r2SCAN+rVV10 run on H-terminated Ge(001)-(2×1) except at the reaction site, reaction Ge2H6(g) → Ge2H5* + H* (dissociative adsorption) at the two atoms of one dimer (bare Ge and bare Ge), 2.56 nm² surface cell finished: transition-state interatomic distance of the Ge–Ge bond made in the reaction = 2.99 angstrom, R(H-Ge) in the transition-state geometry, new bond = 1.67 angstrom, TS bond length of the Ge–H bond that is cleaved = 1.83 angstrom, minimum possible magnitude of the imaginary frequency at the saddle point = 190 cm⁻¹